First-principles data

LDA gives LiSiGeAs3 (Cc) (remark: doubtful: it includes the strain energy of another functional's geometry) a formation enthalpy of -0.15 eV atom⁻¹.
vdW-DF3-opt1 gives Ru₅PdGa₆ (Immm, orthorhombic) (remark: doubtful: it includes the strain energy of another functional's geometry) a formation enthalpy of -0.35 eV atom⁻¹.